Simulation summary

AgGaSe₃Zn [C222₁, #20], temperature: 900, bands: hse06, carriers: electrons, doping: 19 / perturbation theory (r²SCAN) / ε_inf specified in the AMSET settings 7.4
NaInGeSe4 [P21/c] / HSE06 / calculated minimum vertical gap between the valence and conduction bands 2.43 eV
KTlGeS3 [C2/m] / G₀W₀@r²SCAN (with r²SCAN's spin-orbit coupling added) / minimum vertical band gap from one-shot GW with spin-orbit coupling 3.45 eV / calculated Eg,dir − Eg (G0W0+SOC) 0.38 eV
CoAl3O6 [R3] / r²SCAN+U+rVV10 / crystal density 4.62 g/cm3 / energy relative to competing phases 21 meV atom⁻¹
Si₃SnTi₂ [Pmmn, #59] / phonons alone in PBEsol, at 300 K / electronic mean free path ℓ at T = 300 K 10.3 nm
CeNiTl [P-62m], element: Ni / PBEsol, harmonic / minimum PBEsol ω_opt at Γ (< 0 if imaginary) 67 cm^-1 / highest zone-centre vibrational frequency in PBEsol neglecting LO–TO splitting 195 cm^-1 / min ωph(q) over cell-doubling q (PBEsol, < 0 if imaginary) 41 cm^-1 / largest imaginary phonon frequency from PBEsol (shown as negative, 0 if none) 0 cm^-1 / ω_max (PBEsol phonons) 208 cm^-1 / ⟨ωph⟩ from PBEsol 106 cm^-1
Mg₂Ni₂Sn(011̄1) surface [P3̄m1, #164], NM calculation / r²SCAN+rVV10 / surface energy 1.3 J m⁻²
Cu₂GeSeTe₂ [Cmc2₁, #36] / r²SCAN / phonon mean free path at 50% cumulative lattice thermal conductivity at 300 K (BTE, r2SCAN) 66.3 nm / four-phonon contribution to the total scattering rate of heat-carrying phonons at 300 K (BTE, r2SCAN) 13.1 %
Ba₂N [R3̄m, #166] / vdW-DF-cx / crystal density 4.81 g/cm3 / energy relative to competing phases -15 meV atom⁻¹ / electronic DOS g(EF) 0.78 per eV per atom
Al₄Ga₄Mn₄Sc [I4/mmm, #139] / r²SCAN / shear modulus 67 GPa / E 162 GPa
Zr2AlC MAX phase [P63/mmc] / r²SCAN / 300 K resistivity of 8-nm-wide square nanowires from r2SCAN, corrected for spin-orbit interaction where applicable 28.3 μΩ-cm / Drude relaxation time at 300 K (r2SCAN, with any spin-orbit correction) 13.7 fs / r2SCAN Ziman electron-phonon resistivity at 77 K, SOC-corrected where applicable 3.43 μΩ-cm / r2SCAN plasma energy including any spin-orbit correction 3.90 eV / (1/ρ)(dρ/dT) of the phonon-limited resistivity at 300 K in r2SCAN with any SOC correction 0.382 % per K / resistivity anisotropy ρ_max/ρ_min (r2SCAN, with any spin-orbit correction) 4.60
LaAuO3 [P21/c] / r²SCAN / B0 100 GPa